HgBeTe2 (102) surface (I-42d, No. 122), Te-terminated, with Hg2Be2Te2 beneath, from the bulk band edges by r2SCAN+rVV10 -> valence band maximum below the vacuum level 5.30 eV
Al2BiSb (I-42d, No. 122), antisite Bi on the Sb sublattice, growth conditions giving the lowest defect formation energy by r2SCAN+rVV10 with HSE06 band edges -> formation energy in the 0 charge state with the Fermi level at the valence band maximum 0.23 eV